{"compound": "Cmcm TiSi2(010)/P-3m1 Ge2As2Te5(0001), fit 2", "method": "r2SCAN+rVV10 with HSE06 band edges", "remark": "this method failed a lab check: a barrier's change between two metals on one substrate", "barrier height ΦBn [eV]": -0.0421, "barrier height ΦBp [eV]": 0.494}